Computed values

Crystal  Space group  System  Theory  Remark  Formation energy [eV]
In3AlPAs3  P3m1  neutral In vacancy (site 1 of 3), 32-atom cell, from the pure elements  PBE+D3  doubtful: it includes the strain energy of another functional's geometry  2.8
tetragonal Ba<sub>2</sub>NbSnO<sub>6</sub>  P4/mmm  V<sub>Ba</sub><sup>0</sup> defect, 30-atom supercell, referenced to the pure elements  optB88-vdW  -  4.5
beta-BiI  C2/m  neutral I-on-Bi antisite (3-fold site), 24-atom cell, Bi-rich  vdW-DF  doubtful: it includes the strain energy of another functional's geometry  1.5
hexagonal Ge<sub>3</sub>Si<sub>3</sub>N<sub>8</sub>  P-6  Si<sub>Ge</sub><sup>0</sup> defect, 42-atom supercell, referenced to the pure elements  MACE-MPA-0 (machine-learned potential)  -  -2.4